First-principles data

| Formula | Symmetry | Case | Theory | Remark | Result |
|---|---|---|---|---|---|
| amorphous In-Ga oxide (In:Ga = 2:1) | - | Ga atom (bonded to 4 O; 3.49 Å from the defect) at an O vacancy (charge 0; the missing O was bonded to 4 In; nearest metals In at 1.8 Å, In at 1.9 Å, In at 2.4 Å, In at 2.5 Å and Ga at 3.5 Å) | LAK on r2SCAN geometries | such values missed their lab check; a learned potential made the glass | quadrupole coupling C_Q of ⁷¹Ga 23.5 MHz |
| Zn(C₂H₅)₂F* + RhF₅* → Rh(C₂H₅)F₅* + Zn(C₂H₅)F* on Rh(111) | - | - | harmonic transition-state theory on optB88-vdW//rev-vdW-DF2 | the same calculation in rev-vdW-DF2 missed its lab check on barriers; only an estimate, as no saddle converged; a reactant or product has no intact minimum; further bonds break past the saddle | log10 of the backward rate constant in s⁻¹ (300 °C, per site at unit coverages) 7.7 |
| molybdenum replacing nickel at a Σ9 (221)/[11̄0] symmetrical tilt grain boundary in NiAl with the CsCl structure | - | solute coverage of 4.06 nm⁻² | LAK + Landauer transport | the same calculation in r2SCAN missed its lab check on pure metals' clean boundaries; a lower structure may exist; may not be converged | specific resistance added to the clean boundary's 0.26 fΩ m²; specific resistance 1.44 fΩ m²; mean electron reflection probability 60.4 %; Landauer conductance per area 0.4192 ×10¹⁵ S/m² |
| zincblende gallium arsenide | F4̄3m, No. 216 | complex formed by a missing Ga atom and a substitutional Te impurity at the As site, lowest-energy structure taken separately for each charge | DFT (r2SCAN) | - | lowest principal value of the elastic dipole (positive if it expands the crystal) (charge -1, Fermi level at the valence band top) -5.6 eV; middle principal value of the elastic dipole (positive if it expands the crystal) (charge -1, Fermi level at the valence band top) -0.7 eV; highest principal value of the elastic dipole (positive if it expands the crystal) (charge -1, Fermi level at the valence band top) 0.3 eV |